First-principles data

Formula & Space group & Theory & σ/τ at zero doping and T = 900 K [×10¹⁸ per Ω m s] \\
\hline
sulvanite-type Cu3TaSe4 & P-43m & r2SCAN + spin-orbit coupling & 0.00027 \\